Compound	Case	Method	Remark	Result
strained Si(001)-2x1:H (+3.0% in-plane, negative for compression)	reaction Si3H8(g) + H* → SiH3* + Si2H6(g) (exchange with a surface group; the molecule's Si atom gives one of its own H atoms to the leaving group, and takes the surface's) at a surface Si atom, 2.51 nm² simulation cell	transition-state theory on r2SCAN+rVV10	not checked against measurements	log₁₀ of the rate of crossing the barrier from the gas, per free site, in s⁻¹, at p = 1 Torr and T = 400 °C -10.1; log₁₀ of the rate of crossing the barrier from the gas, per free site, in s⁻¹, at p = 1 Torr and T = 600 °C -7.5; log₁₀ of the rate of crossing the barrier from the gas, per free site, in s⁻¹, at p = 1 Torr and T = 800 °C -5.8; log₁₀ of the rate of crossing the barrier from the gas, per free site, in s⁻¹, at p = 1 Torr and T = 1000 °C -4.6; log10(k/s⁻¹) from the adsorbed state at 400 °C -1.3; log10(k/s⁻¹) from the adsorbed state at 600 °C 1.9
amorphous SiO$_{2}$ with an areal fluorine density of 4.1 atoms/nm²	etch step (*O)SiF3 + CF4(g) → *OCF3 + SiF4(g) (CF4 breaking the last Si-O back bond; once the site has reacted with 1 HF), scission of the 1.61 Å bond at the Si with starting bonds Si-F 1.56, 1.57, 1.57 Å and Si-O 1.61 Å, in-plane cell area 1.45 nm²	transition-state theory on r2SCAN+rVV10	this method missed its lab check on barriers; one patch of a glass that a learned potential made; one site of one small amorphous model; the surface is metastable, as it has a lower form	base-10 logarithm of the reaction rate in s⁻¹ per unoccupied site, starting from the gaseous reactant at 1 Torr and 25 °C -45.8; base-10 logarithm of the reaction rate in s⁻¹ per unoccupied site, starting from the gaseous reactant at 1 Torr and 250 °C -25.5; base-10 logarithm of the reaction rate in s⁻¹ per unoccupied site, starting from the gaseous reactant at 1 Torr and 600 °C -14.5; log10(k/s⁻¹) for barrier crossing from the adsorbed state at 25 °C -38.3; log10(k/s⁻¹) for barrier crossing from the adsorbed state at 250 °C -17.0